Calculated properties

According to r2SCAN, Ba2Sr2La2Cu6O13 (Fmm2) has an antiferromagnetic transition temperature of 199 K, a mean-field ordering temperature of 352 K, a Curie–Weiss θ of -308 K, a bandwidth of the spin-wave dispersion of 412 meV, a largest spin-wave velocity of 140 km s⁻¹ and a velocity of the slowest spin waves of 19 km s⁻¹.
According to r2SCAN+SOC, Y3TaO7 (Cmcm) has a magnitude of the valence-band spin splitting of 0.00 meV, a valence-band spin-splitting strength αv of 0.00 eV Å, a spin splitting ΔCB of 0.00 meV and a spin-splitting parameter α of the conduction band of 0.00 eV Å.
According to r2SCAN, Ca2CuIr (P4/mmm, no. 123) has a bare conduction-electron plasma energy Ep of 4.46 eV, an unscreened plasma energy (minimum over polarisation directions) of 4.34 eV, a lowest plasmon energy ħω_pl of 10.39 eV, a localized surface plasmon resonance quality factor −ε1/ε2 at 633 nm of 1.1, a solar absorptance αs (opaque) of 33 % and a daylight transmittance of a 10 nm film of 35 %.
According to r2SCAN, Ca2N3Np (C2/m, no. 12) has a magnetic moment at the Np site of 2.00 μB.
At the r2SCAN+rVV10 shifted to the HSE06 gap level, Br4O3Rb10 (I4/mmm, no. 139) shows a refractive index n (λ → ∞) of 1.65, an ε∞ of 2.72, a refractive index at a wavelength of 589 nm of 1.68, an optical anisotropy Δn in the long-wavelength limit of 0.020, a Δn at 589 nm of 0.055 and a threshold energy for direct absorption of 1 per micrometer of 1.85 eV.
At the r2SCAN level, Ti3VIn2 (P-3m1) shows a shear modulus G of 44.9 GPa, an elastic modulus (E) of 117 GPa, a Poisson's coefficient ν of 0.30, a D_calc of 6.53 g/cm3, an inverse volume compressibility of 96.6 GPa and a universal anisotropy index A^U of 1.4.
According to r2SCAN+rVV10, Ba2AgAu3Sb4 (P-4m2) has a calculated band-gap energy (incl. SOC) of 0.00 eV.
At the r2SCAN level, Ag2Au5Pt2 (P-1, no. 2) shows a density of states at the Fermi level of 0.35 per eV per atom.
At the r2SCAN+rVV10 level, K2BeSiSe4 (Fddd) shows a me* of 1.20 m_0.
According to r2SCAN shifted to the HSE06 gap, AcBa4Ir3O12 (C2/m, no. 12) has a refractive index n (λ → ∞) of 2.76, an ε∞ of 7.61, a refractive index at a wavelength of 589 nm of 2.29, an optical anisotropy Δn in the long-wavelength limit of 0.667, a Δn at 589 nm of 2.088 and a threshold energy for direct absorption of 1 per micrometer of 1.40 eV.
According to r2SCAN, IrY8Zn2 (C2/m, no. 12) has a Js of 0.013 T and a P(EF) of 1 %.
According to r2SCAN, LiO4RbSe (P63, no. 173) has a bulk modulus B of 34 GPa.
According to r2SCAN, recoil-free γ-ray resonance absorption by ruthenium-99 in B2Nb2Ru5Ta (P4/mbm, no. 127) has an average Mössbauer isomer shift (IS) referenced to ruthenium metal of -0.11 mm/s.
At the r2SCAN+rVV10 level, C20H14BN (P21) shows a volume per atom of 9.2 Å^3/atom.
According to r2SCAN, NbNi5Cu2 (I4/mmm) has an imaginary part of the interband dielectric function at 0.5 eV of 59, an imaginary part of the interband dielectric function at 0.75 eV of 56, an imaginary part of the interband dielectric function at 1 eV of 64, an imaginary part of the interband dielectric function at 1.25 eV of 45, an imaginary part of the interband dielectric function at 1.5 eV of 44 and an imaginary part of the interband dielectric function at 2 eV of 31.
At the r2SCAN level, In2RhS4 (Imma, no. 74) shows a R at λ = 450 nm of 31 %, a R at λ = 550 nm of 26 %, a R at λ = 633 nm of 23 % and a R at λ = 650 nm of 23 %.
According to r2SCAN+SOC, Fe2Mn4P3 (Amm2, no. 38) has a magnetization due to electron spin of 1.22 T.
According to r2SCAN, scandium monotelluride (ScTe) (P63/mmc, no. 194) has an average Bader charge of Sc of 1.50 e and an average Bader charge of Te of -1.50 e.
According to r2SCAN, Co3InC (Pm-3m) has a magnetic moment at the Co site of 1.04 μB and a magnetic moment at the In site of -0.04 μB.
At the r2SCAN level, Ca5C2Se (Cm) shows a volume per atom of 29.2 Å^3/atom.
At the HSE06 level, SZr2 (P-3m1, no. 164) shows a calculated electronic band gap of 0.00 eV.
At the r2SCAN level, CaIr8Y3 (R3m, no. 160) shows a principal component of the electric field gradient at the calcium site of -0.02 ×10²¹ V/m².
According to r2SCAN+SOC, potassium hexachlorotantalate(IV) (K2TaCl6) (Fm-3m, no. 225) has a magnetocrystalline anisotropy constant of -3.53 MJ/m³ and a magnetocrystalline energy of -5.2 meV per magnetic atom.
At the r2SCAN+rVV10 level, CrFeRb2Se4 (Fddd, no. 70) shows an electron DOS effective mass of 2.8 m_0, an effective density of states for electrons at T = 300 K of 1.2e+20 cm^-3, an energy of the next same-spin conduction band above the lowest conduction band of 0.08 eV, a hole eff. mass of 4.6 m_0, a density-of-states mass md* for holes of 8.3 m_0 and an effective density of states in the valence band at 300 K of 6e+20 cm^-3.